Calculated properties

formula; space group; method; result
NiRuScGe2; I-4m2, tetragonal; PBEsol; mean atomic volume 15.5 Å^3/atom
Sc2Ca3O7; I4/mmm, tetragonal; r2SCAN; "ρ_calc 3.263 g/cm³; average nearest-neighbor distance 2.142 Å; a-axis lattice constant 4.063 Å; unit cell dimension c 19.86 Å; avg. 1NN shell distance (Ca site) 2.759 Å"